r²SCAN gives V substituting for Ti in a sheet of HfTi2Te6 (1 in 8) (remark: doubtful) a substitution energy of 1.07 eV.

MACE-MPA-0 (machine-learned potential) predicts that carbon on the selenium site (3-fold site) in Mo$_{3}$Se$_{4}$ (space group R$\bar{3}$) (1 of 16 replaced) has a substitution energy of 3.09 eV.

GGA-PBEsol predicts that lead on the aluminum site in LuAP (space group Imma) (1 of 8 replaced) has a substitution energy of 9.30 eV.

AM05 gives a titanium substitutional in face-centered cubic zirconium (1 of 27 replaced) (remark: doubtful: it includes the strain energy of another functional's geometry) a substitution energy of 0.25 eV.

r2SCAN+rVV10 gives cobalt on the copper site (6-fold site) in Cu$_{4}$CaP$_{2}$ (space group R$\bar{3}$m) (1 of 16 replaced) a substitution energy of 0.51 eV.

r2SCAN+rVV10 predicts that barium on the rubidium site in RbBS$_{3}$ (space group P2$_{1}$/c) (1 of 8 replaced) (remark: doubtful: it includes the strain energy of another functional's geometry) has a substitution energy of -0.94 eV.

LDA predicts that Te substituting for Se (site 1 of 3) in Nb2Mo2S5Se3 (space group P1) (1 in 6) (remark: doubtful: it includes the strain energy of another functional's geometry) has a substitution energy of 0.74 eV.

r2SCAN+rVV10 gives cobalt on the copper site in GaCuTa$_{4}$ (space group I422) (1 of 4 replaced) a substitution energy of -0.28 eV.

SevenNet-l3i5 (machine-learned potential) gives tin on the antimony site (site 3 of 4) in Ga$_{4}$HgSb$_{4}$Te (space group R3m) (1 of 16 replaced) a substitution energy of 0.16 eV.

SevenNet-l3i5 (machine-learned potential) predicts that copper on the gold site in Au$_{2}$Pd$_{9}$Mn (space group P4/mmm) (1 of 4 replaced) has a substitution energy of -0.04 eV.

GGA-PBEsol predicts that antimony on the tantalum site (next to 6 C) in NbTaCN (space group P3m1) (1 of 12 replaced) has a substitution energy of 7.14 eV.

LAK gives antimony on the gallium site in α-silver gallium oxide (1 of 7 replaced) (remark: doubtful: it includes the strain energy of another functional's geometry) a substitution energy of 2.96 eV.

PET-OMat-S (machine-learned potential) gives silicon on the gallium site (site 2 of 3) in Ga$_{6}$SbAs$_{5}$ (space group P31m) (1 of 18 replaced) a substitution energy of 0.98 eV.

LDA predicts that gold on the vanadium site in C15 Laves phase V$_{2}$Ta (1 of 16 replaced) (remark: doubtful: it includes the strain energy of another functional's geometry) has a substitution energy of -0.87 eV.

optPBE-vdW predicts that Sr substituting for Ta (site 1 of 2) in 6R-TaSe2 (space group R3m) (1 in 8) (remark: doubtful: it includes the strain energy of another functional's geometry) has a substitution energy of 0.45 eV.

r²SCAN gives bismuth on the antimony site in SnGa$_{4}$Sb$_{2}$Se (space group I$\bar{4}$2m) (1 of 10 replaced) a substitution energy of 0.49 eV.

BEEF-vdW gives scandium on the yttrium site (next to 12 Ni and 4 Y) in AgNi$_{8}$Y$_{3}$ (space group R3m) (1 of 9 replaced) (remark: doubtful: it includes the strain energy of another functional's geometry) a substitution energy of -0.15 eV.

MACE-MPA-0 (machine-learned potential) gives hafnium on the tungsten site in MoWTaP$_{3}$ (space group R3) (1 of 4 replaced) a substitution energy of -1.67 eV.

r²SCAN gives zinc on the cadmium site (site 6 of 7) in Cd$_{7}$MgSSe$_{7}$ (space group P3m1) (1 of 21 replaced) a substitution energy of -0.11 eV.

MS1 predicts that selenium on the oxygen site (site 3 of 4) in Bi$_{5}$Fe$_{2}$O$_{12}$ (space group P$\bar{1}$) (1 of 24 replaced) (remark: not the ground state; doubtful: it includes the strain energy of another functional's geometry) has a substitution energy of 3.60 eV.

r²SCAN gives titanium on the scandium site (next to 10 Al and 3 Cu) in Al$_{4}$CuPdSc$_{2}$ (space group Amm2) (1 of 8 replaced) a substitution energy of 0.89 eV.

r2SCAN+rVV10 gives antimony on the tin site (site 2 of 2) in TaBiSn$_{2}$O$_{6}$ (space group R3) (1 of 8 replaced) (remark: doubtful) a substitution energy of 1.90 eV.

HSE predicts that chlorine on the sulfur site (6-fold site) in La$_{3}$NOS$_{2}$ (space group C2/m) (1 of 8 replaced) (remark: doubtful: it includes the strain energy of another functional's geometry) has a substitution energy of 0.74 eV.

rVV10 predicts that Mo substituting for Hf in HfTe (space group P4/nmm) (1 in 16) has a substitution energy of 1.66 eV.